When moissanite-6H (CSi) is calculated with GGA-PBEsol, the E − E(P3m1) is -0.23 meV atom⁻¹.